First-principles data

We ran hybrid DFT (HSE06) on Ba3SmRhO6 (R-3c, rhombohedral) (remark: 4f levels left out) and found that its theoretical band gap is 3.7 eV.

We ran DFT (r2SCAN) on Y2Ni2Ga7Ge (I4mm, tetragonal) and found that its plasma frequency is 4.52 eV, its rms Fermi velocity is 6.82 ×10⁵ m/s, its resistivity times mean free path is 17.4 ×10⁻¹⁶ Ω m², its lowest plasma frequency is 2.16 eV, its highest plasma frequency is 5.32 eV and its resistivity times mean free path along best axis is 12.6 ×10⁻¹⁶ Ω m².

When CaCuN (P4/mmm, tetragonal) is calculated with DFT (r2SCAN), the formation energy is -0.6 eV/atom.

When ferrous hydroxychloride (Fe2(OH)3Cl) (P21/c, monoclinic) is calculated with r2SCAN+U, the net magnetic moment is 0.0 μB/atom.

We ran DFT (r2SCAN) on 15R-silicon carbide and found that its mean electron effective mass is 0.36 m_e. As measured, it has an electron mass of 1 m_e (15R).

We ran r2SCAN+rVV10 on Ba2InN (Cmcm, orthorhombic) and found that its formation energy is -0.6 eV/atom.

We ran DFT (r2SCAN) on Ag3Au4Ga (I4/mmm) and found that its mean Bader basin volume (Ag) is 15.8 Å³, its mean Bader basin volume (Au) is 19.2 Å³ and its mean Bader basin volume (Ga) is 13.4 Å³.

When Hf2TaIn (P4/mmm) is calculated with DFT (r2SCAN), the electrons per atom (filled shells, Hf 5d) is 3.0, the band centre from the Fermi level (filled shells, Hf 5d) is -1.62 eV, the electrons per atom (filled shells, Ta 5d) is 4.1, the band centre from the Fermi level (filled shells, Ta 5d) is -1.29 eV, the electrons per atom (filled shells, In 5s) is 1.1 and the band centre from the Fermi level (filled shells, In 5s) is -6.11 eV.

When Mg3In2Sn (P4/mmm, tetragonal) is calculated with DFT (r2SCAN), the plasma frequency is 8.84 eV, the rms Fermi velocity is 13.8 ×10⁵ m/s, the resistivity times mean free path is 9.02 ×10⁻¹⁶ Ω m², the lowest plasma frequency is 7.33 eV, the highest plasma frequency is 9.51 eV and the resistivity times mean free path along best axis is 8.07 ×10⁻¹⁶ Ω m².

We ran DFT (r2SCAN) on Ti2MoAu (P4/mmm, tetragonal) and found that its interband ε2 (3 eV) is 20 and its interband ε2 (5 eV) is 10.

When ScNiRhIn (F-43m, cubic) is calculated with DFT (r2SCAN), the volume is 16 Å³/atom.

We ran r2SCAN+U on InGaUCl6 (P-31c, trigonal) and found that its site moments (U) is 1.89 μB.

When SrHI (P4/nmm) is calculated with r2SCAN+rVV10, the electron density of states mass is 0.76 m_e, the effective density of conduction states at 300 K is 1.7e+19 per cm³, the distance to the next conduction band is 0.00 eV, the hole mass is 0.71 m_e, the hole density of states mass is 0.85 m_e and the effective density of valence states at 300 K is 2e+19 per cm³.

When the Mössbauer hyperfine parameters of 121Sb in LaPdSbH (P3m1, trigonal) is calculated with DFT (r2SCAN), the isomer shift against InSb (Sb) is 1.61 mm/s, the quadrupole coupling (Sb) is 3.45 mm/s, the field gradient Vzz (Sb) is -7.86 ×10²¹ V/m² and the field gradient's asymmetry (Sb) is 0.00.

When Mg3Ga2S6 (R3, rhombohedral) is calculated with DFT (r2SCAN), the mean Bader basin volume (Mg) is 6.3 Å³, the mean Bader basin volume (Ga) is 12.7 Å³ and the mean Bader basin volume (S) is 35.0 Å³.

We ran GW (G0W0@r2SCAN) on rock-salt barium selenide (Fm-3m, cubic) and found that its theoretical band gap is 3.6 eV. In the lab, it shows a band gap of 3.7 eV.

We ran hybrid DFT (HSE06) on Ba11W4O23 (P1, triclinic) and found that its theoretical band gap is 4.6 eV.

When Dy2Mn12P7 (P-6, hexagonal) is calculated with DFT (r2SCAN) (remark: metallic, and in good metals electrons carry most of the heat), the bulk over shear modulus is 1.14, the longitudinal sound speed is 5.35 km/s, the transverse sound speed is 3.40 km/s, the mean sound speed is 3.74 km/s, the Debye temperature is 461 K and the minimum lattice thermal conductivity is 1.2 W/(m K).

We ran r2SCAN+U+rVV10 on C10H24CoN2O16S2 (P-1, triclinic) and found that its effective density of valence states at 300 K is 4.8e+20 per cm³, its distance to the next valence band of its spin is 0.15 eV and its distance to the valence top of the other spin is 0.13 eV.

When Ca2Ni3PdGe4 (P-4m2, tetragonal) is calculated with DFT (r2SCAN), the quadrupole coupling size (Pd) is 58.1 MHz and the highest NQR line (Pd) is 17.4 MHz.

We ran DFT (r2SCAN) on Sc4Ni2Cu (R-3m, rhombohedral) and found that its states at the Fermi level per eV per atom of its element (Sc 3d) is 0.73, its states at the Fermi level per eV per atom of its element (Ni 3d) is 0.31 and its states at the Fermi level per eV per atom of its element (Cu 3d) is 0.16.

When Sr2FeGaO5 (Cmc21, orthorhombic) is calculated with r2SCAN+U, the net magnetic moment is 0.0 μB/atom.

We ran r2SCAN+rVV10 on ordered SnSe1.5S0.5 (P-1, triclinic) and found that its volume is 26 Å³/atom.

We ran DFT (r2SCAN) on Ca8InGa2 (C2/m, monoclinic) and found that its electrons per atom (filled shells, Ga 4p) is 3.9 and its band centre from the Fermi level (filled shells, Ga 4p) is -1.24 eV.